La4AsPBr4 (space group No. 12)
functional: r2SCAN+SOC
remark: doubtful: it includes the strain energy of another functional's geometry
formation energy from the elements: -2.15 eV atom⁻¹

ordered Cd0.25Zn0.75Se0.25Te0.75 (space group No. 160)
functional: DFT-PBEsol
formation energy from the elements: -0.45 eV atom⁻¹

SrPd2As2 (space group No. 139)
functional: DFT-r2SCAN
formation energy from the elements: -0.85 eV atom⁻¹

Mg5S4Se (space group R3m)
functional: DFT-PBEsol
formation energy from the elements: -1.37 eV atom⁻¹

Ta2NbGeSi5 (space group C2)
functional: LAK
remark: doubtful: it includes the strain energy of another functional's geometry
formation energy from the elements: -0.33 eV atom⁻¹

VFeCoSi (space group F-43m)
functional: DFT-PBEsol
formation energy from the elements: -0.54 eV atom⁻¹

BaCdO2 (space group No. 166)
functional: DFT-r2SCAN
formation energy from the elements: -1.92 eV atom⁻¹

Y3Au2Zn (space group No. 123)
functional: rev-vdW-DF2
remark: doubtful: it includes the strain energy of another functional's geometry
formation energy from the elements: -0.75 eV atom⁻¹